compound  symmetry  functional  remark  formation energy [eV atom⁻¹]  lab value
Na₂S₂O₅  P2₁/m  r2SCAN meta-GGA  -  -1.63  Na2S2O5 (P21/c): formation enthalpy -1478 kJ/mol
K2NaSbS2Se2  Fmm2  DFT (PBEsol)  -  -0.83  -
Ag₈CuCo  Cmmm  HSE06 hybrid DFT  not the ground state  0.04  -
W₃Ta₂Hf  Amm2  TM  doubtful: it includes the strain energy of another functional's geometry  0.03  -
Al₃InB₂As₆  P3m1  N12  -  0.02  -
CsRb2AuC4N4  Cc  r²SCAN+D3(BJ)-ATM  doubtful: it includes the strain energy of another functional's geometry  -0.27  -
SnRh₃CaGe  P6̄m2  DFT (PBEsol)  -  -0.61  -
CrAsS4  C2/m  r²SCAN+rVV10  -  -0.52  -
NiRuMo₂  Pmm2  MACE-MPA-0 (machine-learned potential)  -  0.02  -
Zr₄N₂AsSb  P6̄m2  r2SCAN meta-GGA  -  -1.39  -
VNbCoO₆  P1  DFT (PBEsol)  -  -2.08  -
SnK₂Cl₆  P3̄m1  HSE06 hybrid DFT  -  -1.55  SnK2Cl6 (Fm-3m): formation enthalpy -1518 kJ/mol (single crystal, 298 K)
W₃Si₄  I4/mmm  TM  -  -0.47  -
KRhSe2  P-3m1  PET-OMat-S (machine-learned potential)  -  -0.72  -
Mg2BeHgZn2TeS5  P1  r2SCAN meta-GGA  -  -1.01  -
CdAg₂SiSTe₃  Cm  TM  -  -0.14  -
TiTaGe₂  P2/m  HSE06 hybrid DFT  -  -0.34  -
Hg3CdSe4  R3m  HSE06 hybrid DFT  doubtful: it includes the strain energy of another functional's geometry  -0.42  -
PtRh₂Ru  I4̄m2  TPSS  doubtful: it includes the strain energy of another functional's geometry  0.01  -
AgCsC₂  P4/mmm  DFT-LDA  -  0.49  -
HgMgSi₂As₃P  P1  HSE06 hybrid DFT  -  -0.26  -
Cu₃Ti  Fm3̄m  HSE06 hybrid DFT  -  0.01  -
GaAl₅Mg₂Ba₂  C222  HSE06 hybrid DFT  -  -0.25  -
RhZrP  F4̄3m  MS0  -  -1.08  -
In₂AgSrGe  I4mm  rev-vdW-DF2  -  -0.37  -
Li2ThSnSe4  P2/m  rVV10  -  -1.23  -
La2Ni8SiGe  Immm  optB88-vdW  doubtful: it includes the strain energy of another functional's geometry  -0.46  -
Ti₈CO  Fm3̄m  WC  -  -0.80  -
HfBaS₃  Cmmm  r²SCAN+SOC  -  -2.11  -
CuNi₂Hf₃  P4/mmm  LAK  doubtful: it includes the strain energy of another functional's geometry  -0.22  -
NaKRbP  P6₃mc  MS-PBEl  -  -0.25  -
LaZnAs  P63/mmc  HSE06 hybrid DFT  -  -0.97  -